Calculated properties

When the aqueous cleavage of the Ge-H bond of Ge(SiH3)2F-H (a cluster model of SiGe) by HF2⁻ (3 further explicit waters, etchant at 1 mol/L, an alternative to the lowest path found, associative path) is calculated with PBE0-D3(BJ)/SMD//B3LYP-D4 (remark: this method missed its lab check; rough, as a constrained structure stands in for a saddle; ωB97M-V's barriers for Ge and SiGe are far above those from measured etch rates), the Gibbs energy barrier at 25 °C (largest rise from the reactants or any minimum reached first) is 119.3 kJ/mol.
We ran CCSD(T)//ωB97X-D3(BJ) on the dissociation of an isolated AsClBr₂ molecule into AsClBr and Br⁻ upon capture of a free electron (remark: not checked against measurements) and found that its thermochemical threshold energy at 0 K is -0.76 eV.
We ran CCSD(T)//ωB97X-D3(BJ) on the gas-phase dissociative electron attachment e⁻ + TeEtCl → TeCl + C2H5⁻ (remark: not checked against measurements) and found that its thermochemical threshold energy at 0 K is 2.41 eV.
When a missing Ga atom (v(Ga)) in Ga1 In1 O4 Zn1 [P2/m, monoclinic] (Ga and Zn ordered in rows, charge -2, spin 1/2, about Cs symmetry, nucleus: In with 6 O at 2.09 to 2.25 Å, 4.81 Å from the atom with the most spin, mean of 2 alike) is calculated with PBEsol on HSE06 geometries (remark: this charge is never the stable one; a lower, rearranged state exists; the state is in doubt), the quadrupole coupling eQVzz/h of ¹¹⁵In is 186 MHz and the net spin on the atom (in its Voronoi cell) is 0.000 electrons.